[r2SCAN] low-density a-InGaZnO4 model with ρ = 4.75 g·cm⁻³, O atom (bonded to 1 In and 2 Ga; 2.98 Å from the defect) at an O vacancy holding one H (charge +1; as H on metal; the missing O was bonded to 2 In and 1 Ga; nearest metals Ga at 1.9 Å, In at 2.4 Å, In at 2.9 Å, Zn at 3.3 Å and Zn at 4.0 Å) (remark: not checked against measurements; a learned potential made the glass; without the cell's charged background, about 0.2 eV higher per unit of positive charge; with the core hole its sign may differ): ΔEB(O 1s, initial state) with respect to the pristine-film O average = 0.34 eV, ΔEB(O 1s, initial state) with respect to the same site in the defect-free cell = 0.52 eV